formula	space group	system	method	remark	axial hyperfine parameter b for ¹⁸³W (with A∥ = a + 2b) [MHz]
ordered Hf<sub>0.5</sub>Zr<sub>0.5</sub>O<sub>2</sub>	Pc	C<sub>O</sub>–W<sub>Hf</sub> center, polar orthorhombic phase, Hf and Zr in alternate (001) planes, charge -1, spin 1/2, on the O site with 1 Hf and 2 Zr at a mean 2.11 Å, about C1 symmetry, nucleus: W with 1 C at 1.79 Å and 5 O at 2.02 to 2.35 Å, part of the defect and with the most spin	r2SCAN on HSE06 geometries	transition-metal guests' couplings missed their lab check; the orbital term is left out, and may be large; the isotropic part lacks core polarization; in a test radical the isotropic part was over 25% off the all-electron value	-24.6
bixbyite indium oxide	Ia-3	W<sub>In</sub>–v<sub>In</sub> center, charge +1, spin 1/2, on the In site with 6 O at a mean 2.18 Å and the In site with 6 O at a mean 2.19 Å, about C1 symmetry, nucleus: W with 6 O at 1.78 to 2.15 Å, part of the defect, 5.44 Å from the atom with the most spin	r2SCAN on HSE06 geometries	transition-metal guests' couplings missed their lab check; this charge is never the stable one; the isotropic part lacks core polarization; in a test radical the isotropic part was over 25% off the all-electron value	0.02